{"formula": "MoReSe₄", "sg": "No. 59", "case": "atomically thin sheet, 1-layer slab", "xc": "MS-PBEl", "work function [eV]": 4.2}